DFT results

crystal & system & method & remark & d(O_ads–Mo_surf), shortest [Å] & d(C_ads–Mo_surf), shortest [Å] & longest intra-adsorbate O-C bond length [Å] & adsorbate C–H bond length [Å] & adsorbate O–H bond length [Å] \\
\hline
HCOOH adsorbed on Mo(321) with a precoverage of 3.0 (CH$_3$)$_3$CN nm⁻² & 1.67 nm² of surface per periodic cell & rev-vdW-DF2 & the layer rearranges into a lower form than its reference; the search may have missed a lower arrangement of the layer & 2.17 & 2.31 & 1.46 & 1.10 & 0.99 \\